Calculated properties

| formula | case | method | remark | result |
|---|---|---|---|---|
| C substituting for one Ti atom 4.6 Å beneath the Si/Ti-terminated (131) surface of C54 TiSi₂ | a < b < c setting, C relaxes off-site | RPBE on rescaled rev-vdW-DF2 geometries | the same calculation in rev-vdW-DF2 missed its lab check on pure metals | substitutional defect formation energy (μ_C from gaseous CH₄ minus 2 H₂, μ_Ti from bulk solid Ti) 6.48 eV |
| gas-phase dissociative electron attachment e⁻ + InF3(PMe3) → InF3⁻ + PMe3 | - | ωB97M-V//ωB97X-D3(BJ) | not checked against measurements | thermodynamic energy threshold E_thr at 0 K -0.86 eV |
| Al1 N1 | carbon substitutional on nitrogen (C_N), charge 0, spin 1/2, about Cs symmetry, nucleus: Al with 3 N at 1.87 to 1.92 Å and 1 C at 1.95 Å, 1.95 Å from the atom with the most spin, mean of 2 alike | r²SCAN on HSE06 geometries | - | ²⁷Al C_Q 4.13 MHz; net spin within the atom's Voronoi cell 0.019 electrons |
| a-InGaZnO (In:Ga:Zn = 1:4:1) | O atom (bonded to 1 In and 2 Ga at 1.83 to 2.16 Å) (the higher in coupling of 2 such), no defects, quench #1 | LAK on r²SCAN geometries | such values missed their lab check; a learned potential made the glass | ¹⁷O quadrupole coupling C_Q (eQV_zz/h) 5.08 MHz |
| In1 N1 | chromium at an interstitial site (Crᵢ) | r2SCAN | - | d_min(Cr–N), q = +3 1.90 Å |
| perovskite BaTiO3 with 6 Sn for Ti in 8 formula units | one quasi-random cell, stress-free, space group P4mm, pseudocubic axes a ≤ b ≤ c, single domain at 0 K and fixed strain | PBEsol | not checked against measurements | dielectric constant along b between fields of ±1 MV/cm 29.4; change in polarization along b on applying 1 MV/cm 2.51 μC/cm²; ESD at 1 MV/cm along b 1.25 J/cm³ |
| an isolated pair of neutral Al and Se atoms | lowest electronic state found, spin-unrestricted | scalar-relativistic r²SCAN | the basis may hold a barely bound electron too tightly | net number of unpaired electrons at 0.6 Å 1 |
| the aqueous cleavage of the Ge-Ge bond of GeH(OH)2-GeH3 (a cluster model of germanium) by OH⁻ | 3 further explicit waters, etchant at 1 mol/L, associative path | ωB97M-V/SMD//B3LYP-D4 | this method missed its lab check; the change with temperature is unreliable; ωB97M-V's barriers for Ge and SiGe are far above those from measured etch rates | Gibbs free energy barrier at 80 °C (largest rise from the reactants or any preceding minimum) 86.3 kJ/mol; log10 of the Eyring rate constant per bond (s⁻¹) at 80 °C and 1 M etchant 0.1 |
| H₃PO₄-assisted aqueous reaction of H2O with the ring cluster Si(NH₂)₂NH(SiH₂NH) (a model of silicon nitride) that breaks the Si–N bond of Si(NH₂)₂-NH | with 3 extra explicit water molecules and 1 M etchant, via an associative route | ωB97M-V/SMD//B3LYP-D4 | this method missed its lab check | ΔE_elec of the reactant complex vs. separated reactants -66.3 kJ/mol; electronic energy of TS1 (Si–O bond formation) relative to the isolated reactants -67.1 kJ/mol; electronic energy ΔE of the first intermediate (an adduct) with the separated reactants as zero -108.5 kJ/mol; ΔE(TS2, 2 H transfers) relative to separated reactants -96.0 kJ/mol; electronic energy change on forming the second intermediate (an adduct) from the isolated reactants -166.9 kJ/mol; third transition-state electronic energy for 2 hydrogen transfers, referenced to infinitely separated reactants -130.8 kJ/mol |
| Mo(110) with 0.9 Br per nm² on its terrace | etch step *MoBr + *Br → MoBr2(g) (the Mo is an adatom, and takes Br from the terrace), 1.12 nm² cell | r²SCAN+rVV10 | the initial surface has a lower form; the open-shell product is less sure | ΔE_ZPE for the reaction to the separated products -0.04 eV |
| atomic hydrogen on an amorphous Ta₂O₅ surface with 4.7 OH groups per nm² | coverage of 0.79 nm⁻² | r²SCAN+rVV10 | one small patch, and a learned potential made the glass; the surface is metastable, as it has a lower form | shortest bond from adsorbate H to surface O 0.97 Å |
| elementary step Al(C₂H₅)₃Br* + * → Al(C₂H₅)₂Br* + C₂H₅* on Al-terminated Al₃Ta(110) | - | r²SCAN+rVV10//rev-vdW-DF2 | this method puts whole depositions too far uphill | Δ_rE for separately adsorbed species -0.72 eV |
| alpha-As₂Se₃ | fluorine substitutional on selenium (F_Se), 4e site, 2 × As at avg. 2.41 Å, most favorable growth limit for this defect, Δμ(F) = -3.07 eV, Δμ(Se) = -0.23 eV vs. the elements | r²SCAN+rVV10 with HSE06 band edges | not checked against measurements | defect formation energy at the valence band maximum (q = +1) 0.23 eV; defect formation energy at the valence band maximum (q = 0) 1.12 eV; defect formation energy at the valence band maximum (q = -1) 2.25 eV; midgap formation energy 1.12 eV |
| polar orthorhombic (Pca21) HfO₂ with Yb on 12.5% of the cation sites and compensating vacancies on 3.12% of the O sites | zero external stress, single Hf₂₈Yb₄O₆₂ SQS cell, lowest-lying free (unconstrained) switching path found, 32-f.u. cell | r²SCAN+rVV10 | 4f levels left out | V‡ per cation site 33.61 Å³; theoretical energy band gap (at the transition state) 4.54 eV |
| bare Ru(0001) surface | reaction RuO4 → RuO3* + O* at a full inhibitor layer of 1,3-dimethylimidazol-2-ylidene (bound by IMe → C5H7N2* + ½ H2; 3.8 per nm²), at a gas pressure of 10 Pa, in a 1.57 nm² simulation cell | transition-state theory on rev-vdW-DF2//r²SCAN+rVV10 | not checked against measurements; from a constrained structure, not a true saddle; its electronic state is in doubt; the adsorbed precursor is ionized, so this holds only at about one per cell; the inhibitors move aside, over an unknown barrier; the top may be a constrained point on the way into the layer; with estimated vibrations | log10[k(250 °C)/s⁻¹] for the adsorbed precursor state reacting 11.1 |
| amorphous SiO₂ surface with an OH density of 4.1 nm⁻² | reaction O-H* + GeCl4 → O-GeCl3* + HCl, supercell area of 1.45 nm² | optB88-vdW//r²SCAN+rVV10 | r2SCAN+rVV10 missed its lab check on barriers; a higher saddle may lie on the way; one patch of a glass that a learned potential made; the slab has a lower form | TS energy relative to separated reactants 0.35 eV |